Calculated properties

Formula, Case, Theory, Remark, Change in outward dipole moment per cell from the initial surface to the transition state [e Å]
α-cristobalite SiO2(101) with 4.9 single silanols per nm², "reaction O-Ta(NMe2)4* → O-TaH(NMe2)3* + MeN=CH2 (β-hydride elimination; following O-H* + Ta(NMe2)5 → O-Ta(NMe2)4* + HNMe2; the grafted Ta is bonded to one O of the surface), 1.63 nm² cell", r²SCAN+rVV10, the saddle may be that of another motion, 0.04